Simulation summary

r2SCAN+rVV10 gives cubic Mg2Pt in Fm-3m a density ρ of 6.77 g cm⁻³, a crystal binding energy relative to isolated atoms of 3.85 eV per atom and a total density of states (TDOS) at E_F of 0.276 per eV per atom. DFT (PBEsol) gives Y4PtTe3 in Pm-3m (wavelength: 633, thickness: 10) a CIELAB chroma C*_ab of 16, a solar absorptance of a flat surface of 53 %, a luminous transmittance in daylight (10 nm film) of 54 %, a width of the energy window where the principal components of Re ε differ in sign of 0.00 eV and a difference in %R between polarizations (λ = 633 nm) of 0 points. DFT (r2SCAN) predicts that orthorhombic NaLiI2 in Pmn2_1 (remark: without LO-TO splitting) has a highest phonon wavenumber at q = 0 (without LO–TO splitting) of 277 1/cm. DFT (r2SCAN) gives trigonal AuReO4 in P3_121 (element: O) a mean screening shift of the O 1s core level of 1.20 eV. linear response in PBEsol gives rhombohedral LiCoNbSe4 in R3m an electron-phonon coupling constant λ of 0.94. DFT (r2SCAN) gives tetragonal Li9Cu5Si5 in I-4 a density ρ of 3.62 g cm⁻³, a formation energy ΔE_cp relative to the most competing phases of 27 meV atom⁻¹, a crystal binding energy relative to isolated atoms of 3.25 eV per atom and a total density of states (TDOS) at E_F of 0.28 per eV per atom. DFT (r2SCAN) predicts that hexagonal Y3Ag3Hg2 in P-62m has a current spin polarization P (majority minus minority) of 0.0 %. r2SCAN+U predicts that cubic Pb2CoTaO6 in Fm-3m has a density ρ of 10.38 g cm⁻³ and a formation energy ΔE_cp relative to the most competing phases of 107 meV atom⁻¹.